Task: estimate the MACE-MPA-0 (machine-learned potential) result for Na$_2$IrO$_4$ [C2/m, monoclinic].
Answer: minimum optical phonon frequency ω$_{min}$ at the Γ point (imaginary modes negative) 92.78 1/cm

Q: What does PBEsol give for MnFe6Ge6 [P6/mmm]?
A: The minimum optical phonon frequency ω$_{min}$ at the Γ point (imaginary modes negative) is 68.67 1/cm.

Q: What does MACE-MPA-0 (machine-learned potential) give for CoIn$_2$ [I4/mcm, tetragonal]?
A: The minimum optical phonon frequency ω$_{min}$ at the Γ point (imaginary modes negative) is 57.46 1/cm.

Task: estimate the PET-OMat-S (machine-learned potential) result for Ru4NiSi5 [C2/m].
Answer: minimum optical phonon frequency ω$_{min}$ at the Γ point (imaginary modes negative) 51.54 1/cm

Q: What does EAM (force field) give for Ta$_5$W$_4$Pd [P4/mmm, tetragonal]?
A: The minimum optical phonon frequency ω$_{min}$ at the Γ point (imaginary modes negative) is 48.94 1/cm.

Q: What does PET-OMat-S (machine-learned potential) give for V$_2$MoMn [Fm$\bar{3}$m, cubic]?
A: The minimum optical phonon frequency ω$_{min}$ at the Γ point (imaginary modes negative) is 242.2 1/cm.

Task: estimate the PBEsol result for RbNaPb2As2 [P3m1].
Answer: minimum optical phonon frequency ω$_{min}$ at the Γ point (imaginary modes negative) 28.33 1/cm

Q: What does PET-OMat-S (machine-learned potential) give for AuBiTe [P2$_1$3, cubic]?
A: The minimum optical phonon frequency ω$_{min}$ at the Γ point (imaginary modes negative) is 22.82 1/cm.

Q: What does PET-OMAD-S+D3(BJ) (machine-learned potential) give for Hf$_2$ZrTiSe$_8$ [C2/m, monoclinic]?
A: The minimum optical phonon frequency ω$_{min}$ at the Γ point (imaginary modes negative) is 61.17 1/cm.

Q: What does PBEsol give for Ta$_3$W$_2$Mo$_3$ [Immm, orthorhombic]?
A: The minimum optical phonon frequency ω$_{min}$ at the Γ point (imaginary modes negative) is 92.94 1/cm.

Task: estimate the PBEsol result for TaW$_5$Mo [Fmm2, orthorhombic].
Answer: minimum optical phonon frequency ω$_{min}$ at the Γ point (imaginary modes negative) 53.83 1/cm

Task: estimate the PBEsol result for Mn$_2$CoZn [F$\bar{4}$3m, cubic] (remark: doubtful).
Answer: minimum optical phonon frequency ω$_{min}$ at the Γ point (imaginary modes negative) 202.1 1/cm

Task: estimate the PET-OMAD-S (machine-learned potential) result for Rh3Zn2Al [Cmmm].
Answer: minimum optical phonon frequency ω$_{min}$ at the Γ point (imaginary modes negative) 85.87 1/cm

Q: What does EAM (force field) give for Ag$_7$Al$_3$ [P$\bar{1}$, triclinic]?
A: The minimum optical phonon frequency ω$_{min}$ at the Γ point (imaginary modes negative) is 56.22 1/cm.

Task: estimate the PET-OMat-S+D3(BJ) (machine-learned potential) result for Bi$_2$Sb$_4$SeTe$_8$ [Cm, monoclinic].
Answer: minimum optical phonon frequency ω$_{min}$ at the Γ point (imaginary modes negative) 32.35 1/cm

Task: estimate the PET-OMat-S (machine-learned potential) result for MgZr$_2$In [I4/mmm, tetragonal].
Answer: minimum optical phonon frequency ω$_{min}$ at the Γ point (imaginary modes negative) 121.6 1/cm

Q: What does SevenNet-l3i5+D3(BJ) (machine-learned potential) give for Ca$_6$Sn$_2$O [Fm$\bar{3}$m, cubic]?
A: The minimum optical phonon frequency ω$_{min}$ at the Γ point (imaginary modes negative) is -31.36 1/cm.

Q: What does SevenNet-0+D3(BJ) (machine-learned potential) give for ScSb$_3$Se$_4$Te$_2$ [Pm, monoclinic]?
A: The minimum optical phonon frequency ω$_{min}$ at the Γ point (imaginary modes negative) is 33.78 1/cm.

Task: estimate the PET-OMAD-S (machine-learned potential) result for Ba$_2$SrGa [P4/mmm, tetragonal].
Answer: minimum optical phonon frequency ω$_{min}$ at the Γ point (imaginary modes negative) 49.01 1/cm

Task: estimate the PBEsol result for Ga3AlP3Sb [R3m].
Answer: minimum optical phonon frequency ω$_{min}$ at the Γ point (imaginary modes negative) 45.26 1/cm

Task: estimate the PBEsol result for CsCuS [Cmcm].
Answer: minimum optical phonon frequency ω$_{min}$ at the Γ point (imaginary modes negative) 32.87 1/cm

Q: What does PBEsol give for Ti$_5$In [Amm2, orthorhombic]?
A: The minimum optical phonon frequency ω$_{min}$ at the Γ point (imaginary modes negative) is 45.19 1/cm.

Task: estimate the rev-vdW-DF2 result for WMoS$_2$Te$_2$ [Pm, monoclinic].
Answer: minimum optical phonon frequency ω$_{min}$ at the Γ point (imaginary modes negative) 98.24 1/cm

Q: What does PET-OMat-S (machine-learned potential) give for Hf$_2$Se$_3$ [C2/c, monoclinic]?
A: The minimum optical phonon frequency ω$_{min}$ at the Γ point (imaginary modes negative) is -39.88 1/cm.

Task: estimate the PBEsol result for PdCu$_2$Sn$_2$ [P$\bar{6}$m2, hexagonal].
Answer: minimum optical phonon frequency ω$_{min}$ at the Γ point (imaginary modes negative) 39.15 1/cm

Task: estimate the PBEsol result for CrMnRuAs [F$\bar{4}$3m, cubic] (remark: doubtful).
Answer: minimum optical phonon frequency ω$_{min}$ at the Γ point (imaginary modes negative) 200.2 1/cm

Q: What does PET-OMAD-S (machine-learned potential) give for Mg$_2$AgInSe$_4$ [Cm, monoclinic]?
A: The minimum optical phonon frequency ω$_{min}$ at the Γ point (imaginary modes negative) is 23.53 1/cm.

Q: What does PBEsol give for TiAuCuIn [F-43m]?
A: The minimum optical phonon frequency ω$_{min}$ at the Γ point (imaginary modes negative) is 104.6 1/cm.

Q: What does PET-OMat-S (machine-learned potential) give for In$_3$Ga$_2$As$_2$Sb$_3$ [R3m, rhombohedral]?
A: The minimum optical phonon frequency ω$_{min}$ at the Γ point (imaginary modes negative) is 26.66 1/cm.

Task: estimate the PET-OMat-S (machine-learned potential) result for FeNiCu2 [P4mm].
Answer: minimum optical phonon frequency ω$_{min}$ at the Γ point (imaginary modes negative) 132.3 1/cm

Task: estimate the SevenNet-0 (machine-learned potential) result for VMoMnFeAl [R3m].
Answer: minimum optical phonon frequency ω$_{min}$ at the Γ point (imaginary modes negative) 122.0 1/cm

Q: What does PET-OMat-S (machine-learned potential) give for AgAuCuSn [P3m1, trigonal]?
A: The minimum optical phonon frequency ω$_{min}$ at the Γ point (imaginary modes negative) is 84.44 1/cm.